formula, system, functional, remark, ionisation energy (vertical) [eV], adiabatic ionization energy (rearranged cation) [eV], electron affinity (vertical) [eV], adiabatic electron affinity [eV], E(neutral) − E(anion) at the anion's equilibrium geometry [eV]
gaseous Ta(SiMe3)Cl4, name: tetrachloro(trimethylsilyl)tantalum, B2GP-PLYP-D3(BJ)//ωB97X-D3(BJ), not checked against measurements, 8.89, 7.33, 1.69, 2.12, 2.49